Computed values

[HSE] Ba1 Cl1 N1 Sr1(11-20) surface in R3m, 3.9 Å film: mean distance to the nearest neighbour = 2.558 Å, distance between the film's outermost nuclei = 2.175 Å, shortest distance between two atoms = 2.368 Å
[r²SCAN] Li1 O2(001) surface in Pbca, 7.4 Å film: ionization energy = 5.33 eV
[LDA (VWN)] 1T-TiSe2 in P-3m1: density of states within about 0.4 eV of the Fermi level = 0.397 states/eV per atom
[r²SCAN] Cs3 K1 S2 in P-4m2, Rb_{Cs} (site 2 of 3), 1 in 12: lattice constant a = 5.647 Å, lattice constant c = 7.980 Å, mean distance from the doped site to its 4 nearest neighbours = 3.461 Å, change in volume per atom = -0.802 %
[GGA-PBEsol] La1 Rh1 Si1 in P213, Ge_{Si}, 1 in 8: density of states within about 0.4 eV of the Fermi level = 0.471 states/eV per atom
[r²SCAN] Pd in Fm-3m, Hf substituting for Pd, 1 in 27: density of states within about 0.4 eV of the Fermi level = 1.414 states/eV per atom
[PBEsol+SOC] Ga1 Mn1 Ru1 Ta1 in F-43m: calculated band gap = 0.00 eV
[HISS] wolframite NiWO4, Cl_{O} (next to 1 Ni and 2 W), 1 in 16 (remark: not the ground state): calculated widest gap near the Fermi level = 2.331 eV, calculated gap between filled and empty levels = 1.966 eV, net spin moment of the cell = 7 μB, largest spin moment on one atom = 1.774 μB; vs observed: undoped NiWO4 (wolframite, P2/c): band gap = 2.97 eV